DFT results

Q: What does r²SCAN with a full core hole give for an O atom (neighbours Ga at 1.90 Å (which has 4 O), Zn at 2.14 Å (4 O), In at 2.18 Å (4 O), Zn at 2.22 Å (4 O); 2.51 Å from the defect) at an O vacancy (charge +2; the missing O was bonded to 1 Ga and 3 Zn; nearest metals Zn at 2.1 Å, Zn at 2.1 Å, Ga at 2.1 Å, Zn at 2.3 Å and Ga at 3.1 Å) in amorphous-phase InGaZnO4 (broadening = 1 eV, energy calibrated to expt. ZnO peak) (remark: not checked against measurements; a learned potential made the glass)?
A: The absolute height of the 1st of 3 peaks in the oxygen K-edge absorption spectrum is 1.25 Mb, the σ_peak (O K-edge, 2nd of 3 peaks) is 0.89 Mb and the σ_abs at the 3rd of 3 O K-edge peaks is 0.45 Mb.